Calculated properties

According to r2SCAN, BBi2K3 (C2/c, #15) has an average volume per atom of 38.8 Å3/atom. At the MACE-MPA-0+D3(BJ) (machine-learned potential) level, SrTa2O6 (P-31m) (+1.2% biaxial strain in the (10-10) plane) shows an E_strain of 2.181 meV atom⁻¹ and a mean in-plane stress σ∥ (positive = tensile) of 1.967 GPa. At the PET-MAD-S 1.6+D3(BJ) (machine-learned potential) level, BeCd3S10Zn6 (Pm, #6) shows a formation energy per atom of -0.99 eV/atom. At the r2SCAN+D3(BJ) level, C12F8N4S2 (C2/m, #12) (remark: doubtful) shows a me* of 2.02 m_e. According to PBEsol, Ba2CaO6W (Fm-3m, #225) has a ν_VRH of 0.271, a longitudinal sound speed in the polycrystalline material of 5.638 km/s, a transverse elastic wave velocity in the polycrystal of 3.158 km/s and an elastic-constant Debye temperature TD of 427.8 K. According to PBEsol, AlAsBi3Ga3 (Pmm2, #25) has an electronic DOS in a window of about ±0.2 eV centered on the Fermi energy of 0.069 states/eV per atom, a modulus of rigidity (Hill average) of 23.87 GPa, a Young's modulus E in the Hill approximation of 61.30 GPa, a ν_VRH of 0.284, a longitudinal sound speed in the polycrystalline material of 3.452 km/s and a transverse elastic wave velocity in the polycrystal of 1.895 km/s. At the r2SCAN level, BaBiLiSSe2 (Cmcm, #63) shows an average volume per atom of 26.4 Å3/atom. At the PBEsol level, FGeO3PbTl (P-6m2, #187) (remark: doubtful) shows a me* of 0.82 m_e. At the evGW0@r2SCAN level, O4Ru (I-42m, #121) shows a calculated lowest direct bandgap of 6.197 eV. At the r2SCAN level, PtZn8 (I4/mmm, #139) (biaxially strained by +1% in the (001) plane) shows an a-axis length of 8.245 Å, a lattice parameter c of 3.734 Å, a crystallographic density Dx of 9.395 g/cm3, a mean nearest-neighbour distance of 2.693 Å, a shortest bond length from Zn to its first coordination sphere of 2.692 Å and a longest Zn bond length in the first coordination shell of 2.751 Å. At the PBEsol level, infinite-layer SrCuO2 (P4/mmm) shows an electronic DOS in a window of about ±0.2 eV centered on the Fermi energy of 0.181 states/eV per atom, a mean Fermi velocity ⟨vF⟩ of 6.645 10⁵ m/s, a modulus of rigidity (Hill average) of 71.16 GPa, a Young's modulus E in the Hill approximation of 178.9 GPa, an elastic stiffness constant C11 of 271.0 GPa and an elastic stiffness constant C12 of 125.2 GPa. According to PET-OMat-S (machine-learned potential), FeGaMo2N (P4/mmm, #123) has a modulus of rigidity (Hill average) of 101.7 GPa, a Young's modulus E in the Hill approximation of 262.8 GPa, an elastic stiffness constant C11 of 442.3 GPa, an elastic stiffness constant C12 of 121.3 GPa, an elastic stiffness constant C13 of 117.4 GPa and an elastic stiffness constant C33 of 319.4 GPa. According to r2SCAN, Ba2CrIrO6 (Fm-3m, #225) has a magnetic moment per atom of 0.10 Bohr magnetons per atom. According to LDA, C2H6O6 (P21/c, #14) (P = 1.5 GPa) has a me* of 3.79 m_e. According to r2SCAN, C2Hf3S2Ti (P-3m1, #164) (P-3m1-ordered, unlike-pair fraction 5%) has an average volume per atom of 14.2 Å3/atom. At the MACE-MPA-0 (machine-learned potential) level, Cd3MgS6Zn2 (Cm, #8) shows a formation energy per atom of -0.82 eV/atom. According to rSCAN, AlIrMgZr (F-43m, #216) has an average volume per atom of 16.5 Å3/atom. According to revTPSS, Y2ScAlN4 (C2/m) (remark: doubtful: it includes the strain energy of another functional's geometry) has a formation energy per atom of -1.56 eV/atom. According to N12, D019 AlTi3 ((11-20) biaxial strain, ε∥ = +1%, ε⊥ = 0) has an E_strain of 2.119 meV atom⁻¹ and a mean in-plane stress σ∥ (positive = tensile) of 2.550 GPa. At the HSE06 level, Hg3Ru2Y (P6/mmm, #191) (with the lattice vectors of YRu2Zn3) shows an elastic stiffness constant C13 of 238.4 GPa, an elastic stiffness constant C33 of 557.6 GPa, an elastic stiffness constant C44 of 113.7 GPa, a largest single-site spin moment (m_max) of 0.921 μB, a ν_VRH of 0.379 and a longitudinal sound speed in the polycrystalline material of 5.324 km/s. According to AM05, IrRhZnAl (P4222) (remark: doubtful) has an electronic DOS in a window of about ±0.4 eV centered on the Fermi energy of 0.339 states/eV per atom. According to r2SCAN, Pt6Cu3AlIn2 (C2/m) has a lowest zone-centre optic mode frequency (negative when imaginary) of 58.12 cm⁻¹. At the r2SCAN level, CFeY2 (Immm, #71) (biaxially strained by +0.5% in the (001) plane) shows an electronic DOS in a window of about ±0.2 eV centered on the Fermi energy of 0.478 states/eV per atom, a mean Fermi velocity ⟨vF⟩ of 3.374 10⁵ m/s, a spin polarisation near the Fermi level of -10.64 % and a largest single-site spin moment (m_max) of 1.831 μB. According to LDA, a 2D sheet of ordered W0.5Mo0.5O3 (+1% in-plane biaxial strain) (remark: doubtful) has an ionization energy of 9.07 eV.